transition-state theory on r²SCAN+rVV10 run on amorphous SiOCN (hydrogen content 11 at.%, cell composition Si40O40N18C10H14), reaction Si-O + HBr → Si-Br + H-O of one molecule with one Si-O bond, at one 1.64 Å bond picked as typical, with the attacked Si bonded to 2 O and 2 C, and the leaving O to 2 Si at an angle of 120° to the bond (remark: not checked against measurements; the glass is a bond-switching model; may be several orders of magnitude too high; rough, as the saddle's unstable mode wasn't resolved; a higher saddle may lie on the way; no tunnelling or back reaction) finished: log10 of the reaction rate constant k in s⁻¹ at 25 °C, starting from the molecular precursor state beside the bond = -8.5, log10 of the reaction rate per bond in s⁻¹ at 25 °C, in equilibrium with the gas at 1 bar = -32.2
r²SCAN+rVV10 + harmonic transition-state theory on rescaled rev-vdW-DF2 geometries and vibrations run on B diffusing outward at the Ni-terminated δ-phase Ni2Si(100) surface, axes b < a < c, 1.9 B atoms/nm², from its most stable site 2.15 to 4.3 Å deep to that up to 2.15 Å deep (remark: not checked against measurements; a host atom moved far off its site; metastable, as a structure with a displaced host atom lies lower; a whole plane shifted sideways, so it may depend on the slab's size) finished: lg(k/s⁻¹) at 200 °C = 6.4, lg(k/s⁻¹) at 300 °C = 7.5, lg(k/s⁻¹) at 400 °C = 8.3